{"compound": "CeCu2Si2", "space_group": "I4/mmm, #139", "system": "(100)-oriented surface, 8.1 Å thin film", "method": "DFT (LDA)", "remark": "doubtful: it includes the strain energy of another functional's geometry", "surface energy [J/m²]": 1.95}
{"compound": "SrRhBi", "space_group": "P21/m, #11", "system": "(010)-oriented surface, 4.5 Å thin film", "method": "DFT-HSE06", "remark": "doubtful: it includes the strain energy of another functional's geometry", "surface energy [J/m²]": 0.80}
{"compound": "MgLaNiAl", "space_group": "Cmc21, #36", "system": "(110)-oriented surface, 11.9 Å thin film", "method": "r²SCAN-L", "remark": "doubtful: it includes the strain energy of another functional's geometry", "surface energy [J/m²]": 1.22}
{"compound": "AuCuSn2", "space_group": "R-3, #148", "system": "(11-20)-oriented surface, 3.7 Å thin film", "method": "PET-MAD-S 1.6 (machine-learned potential)", "surface energy [J/m²]": 0.63}
{"compound": "ordered GeS0.4Se0.2Te0.4", "space_group": "Cm, #8", "system": "(010)-oriented surface, 5.9 Å thin film", "method": "MS-PBEl", "remark": "doubtful: it includes the strain energy of another functional's geometry", "surface energy [J/m²]": 0.24}
{"compound": "Cs2Ni3Te4", "space_group": "Fmmm, #69", "system": "(110)-oriented surface, 11.4 Å thin film", "method": "WC", "remark": "doubtful: it includes the strain energy of another functional's geometry", "surface energy [J/m²]": 0.65}
{"compound": "TaPd8", "space_group": "I4/mmm, #139", "system": "(100)-oriented surface, 8.2 Å thin film", "method": "DFT-HSE06", "remark": "doubtful: it includes the strain energy of another functional's geometry", "surface energy [J/m²]": 1.79}
{"compound": "YB2C", "space_group": "Pbam, #55", "system": "(100)-oriented surface, 10.0 Å thin film", "method": "HSE12s", "remark": "doubtful: it includes the strain energy of another functional's geometry", "surface energy [J/m²]": 2.60}
{"compound": "Cu2Ge", "space_group": "P4/nmm, #129", "system": "(001)-oriented surface, 11.9 Å thin film", "method": "HISS", "remark": "doubtful: it includes the strain energy of another functional's geometry", "surface energy [J/m²]": 0.86}
{"compound": "ordered Cd0.6Hg0.4S0.4Te0.6", "space_group": "Cm, #8", "system": "(010)-oriented surface, 6.6 Å thin film", "method": "DFT-r2SCAN", "surface energy [J/m²]": 0.26}
{"compound": "AgCuSn", "space_group": "F-43m, #216", "system": "(110)-oriented surface, 4.3 Å thin film", "method": "DFT-HSE06", "remark": "doubtful: it includes the strain energy of another functional's geometry", "surface energy [J/m²]": 0.81}
{"compound": "Co5GeSi4", "space_group": "P4/m", "system": "(110) surface, 9.1 Å film", "method": "DFT-r2SCAN", "surface energy [J/m²]": 1.34}
{"compound": "BeCN2", "space_group": "I-42d", "system": "(110) surface, 13.6 Å film", "method": "BEEF-vdW", "remark": "doubtful: it includes the strain energy of another functional's geometry", "surface energy [J/m²]": 0.30}
{"compound": "BaScAu", "space_group": "P4/nmm, #129", "system": "(100)-oriented surface, 14.5 Å thin film", "method": "r²SCAN+D3(BJ)-ATM", "surface energy [J/m²]": 0.85}
{"compound": "SrGeN2", "space_group": "P21/c, #14", "system": "(001)-oriented surface, 5.2 Å thin film", "method": "optB88-vdW", "remark": "doubtful: it includes the strain energy of another functional's geometry", "surface energy [J/m²]": 1.31}
{"compound": "RaCd2P2", "space_group": "P-3m1, #164", "system": "(11-20)-oriented surface, 6.6 Å thin film", "method": "DFT-HSE06", "surface energy [J/m²]": 0.59}
{"compound": "Ca2CdO3", "space_group": "Immm, #71", "system": "(001)-oriented surface, 15.0 Å thin film", "method": "r²SCAN+D3(BJ)", "surface energy [J/m²]": 1.87}
{"compound": "Ti4IrAu", "space_group": "P4/mmm, #123", "system": "(101)-oriented surface, 11.6 Å thin film", "method": "vdW-DF-C09", "remark": "doubtful: it includes the strain energy of another functional's geometry", "surface energy [J/m²]": 2.70}
{"compound": "Nb3IrPt2", "space_group": "P4/mmm, #123", "system": "(101)-oriented surface, 10.9 Å thin film", "method": "r²SCAN+SOC", "remark": "doubtful: it includes the strain energy of another functional's geometry", "surface energy [J/m²]": 2.80}
{"compound": "YCu3Ga2", "space_group": "P63/mmc", "system": "(10-10) surface, 3.5 Å film", "method": "DFT (LDA)", "remark": "doubtful: it includes the strain energy of another functional's geometry", "surface energy [J/m²]": 1.87}
{"compound": "Ir2AuZn3", "space_group": "P4/mmm, #123", "system": "(110)-oriented surface, 4.4 Å thin film", "method": "DFT-PBEsol", "surface energy [J/m²]": 1.64}
{"compound": "Zr2IrP", "space_group": "P21/m, #11", "system": "(010)-oriented surface, 5.7 Å thin film", "method": "PET-OMAD-S (machine-learned potential)", "surface energy [J/m²]": 1.90}
{"compound": "Zr6SiSb2", "space_group": "P-62m, #189", "system": "(10-10)-oriented surface, 19.5 Å thin film", "method": "DFT-r2SCAN", "surface energy [J/m²]": 1.53}
{"compound": "Ti2Sn", "space_group": "Cmcm", "system": "(001) surface, 4.4 Å film", "method": "BEEF-vdW", "remark": "doubtful: it includes the strain energy of another functional's geometry", "surface energy [J/m²]": 1.56}